{"compound": "ordered PtS₁.₆Se₀.₄", "space_group": "P-3m1", "system": "under 1 GPa", "method": "HSE06+D3", "unit cell dimension a [angstrom]": 3.567, "cell parameter along the c axis [angstrom]": 24.89, "ρ [g/cm^3]": 8.418, "avg. NN distance r_NN [angstrom]": 2.393, "shortest Pt–neighbor distance in the first coordination shell [angstrom]": 2.375, "longest Pt–neighbour distance in the first coordination sphere [angstrom]": 2.466}
{"compound": "AgCu₃In₃", "space_group": "I4mm", "method": "MACE-MPA-0 (machine-learned potential)", "C11 [GPa]": 79.25, "C12 [GPa]": 68.93, "C13 [GPa]": 58.40, "C33 [GPa]": 71.43, "C44 [GPa]": -20.50}
{"compound": "CrV2MoN4", "space_group": "P-3m1", "system": "P-3m1 order with 9% unlike pairs", "method": "SevenNet-l3i5 (machine-learned potential)", "compression modulus [GPa]": 306}
{"compound": "Li₃Y₃Pd₂PtSi₃", "space_group": "Imm2", "method": "PET-OMAD-S (machine-learned potential)", "remark": "without LO-TO splitting", "highest phonon wavenumber at q = 0 (without LO–TO splitting) [1/cm]": 374}